orthorhombic MgNiCoO4 (space group #74) / r²SCAN+U / volume 9.7 Å³/atom
orthorhombic KNiIrF6 (space group #74) / r²SCAN+U / volume 14.9 Å³/atom